{"compound": "SrCO3", "space_group": "R3m", "system": "-0.75% biaxial strain in the (11-20) plane", "method": "DD-r2SCANH", "computed smallest direct gap [eV]": 8.501}